{"compound": "Zr2TaTe6", "space_group": "C2/m", "method": "r2SCAN+D4", "shear modulus μ [GPa]": 19, "Young modulus [GPa]": 47}
{"compound": "CuCdGaS3", "space_group": "I-42d", "method": "DFT-r2SCAN", "shear modulus μ [GPa]": 28, "Young modulus [GPa]": 75}
{"compound": "half-Heusler TbNiBi", "method": "DFT-r2SCAN", "shear modulus μ [GPa]": 55, "Young modulus [GPa]": 137}
{"compound": "La2RuN3", "space_group": "Immm", "method": "DFT-r2SCAN", "shear modulus μ [GPa]": 84, "Young modulus [GPa]": 215}
{"compound": "Cs6OCl4", "space_group": "R-3c", "method": "r2SCAN+rVV10", "shear modulus μ [GPa]": 9, "Young modulus [GPa]": 22}
{"compound": "HoCr4Al8", "space_group": "I4/mmm", "method": "DFT-r2SCAN", "shear modulus μ [GPa]": 87, "Young modulus [GPa]": 201}
{"compound": "ScPtP", "space_group": "P-6m2", "method": "DFT-r2SCAN", "shear modulus μ [GPa]": 41, "Young modulus [GPa]": 112}
{"compound": "Ba4YCuW2O12", "space_group": "P4/mmm", "method": "DFT-r2SCAN", "shear modulus μ [GPa]": 62, "Young modulus [GPa]": 161}
{"compound": "RhHf7O16", "space_group": "P1", "method": "DFT-r2SCAN", "shear modulus μ [GPa]": 87, "Young modulus [GPa]": 215}
{"compound": "Mn4FeGe", "space_group": "P-6m2", "method": "DFT-r2SCAN", "shear modulus μ [GPa]": 63, "Young modulus [GPa]": 156}
{"compound": "RbCu2In9", "space_group": "P6/mmm", "method": "r2SCAN+rVV10", "shear modulus μ [GPa]": 10, "Young modulus [GPa]": 27}
{"compound": "HfMo7S16", "space_group": "Cm", "method": "r2SCAN+D4", "shear modulus μ [GPa]": 36, "Young modulus [GPa]": 88}
{"compound": "TaGe", "space_group": "Pnma", "method": "DFT-r2SCAN", "shear modulus μ [GPa]": 54, "Young modulus [GPa]": 148}
{"compound": "SrPtTeO6", "space_group": "P312", "method": "DFT-r2SCAN", "shear modulus μ [GPa]": 48, "Young modulus [GPa]": 125}
{"compound": "Tm2Rh3Ge5", "space_group": "C2/c", "method": "DFT-r2SCAN", "shear modulus μ [GPa]": 30, "Young modulus [GPa]": 84}
{"compound": "Hf4BN2", "space_group": "C2/m", "method": "DFT-r2SCAN", "shear modulus μ [GPa]": 124, "Young modulus [GPa]": 305}